Simulation summary

## lithium hexafluorozirconate (space group P42/mnm)
r²SCAN results
remark: without LO-TO splitting
top optical phonon: 619 cm-1

## KTaW2O9 (space group Cm)
r²SCAN results
remark: without LO-TO splitting
top optical phonon: 994 cm-1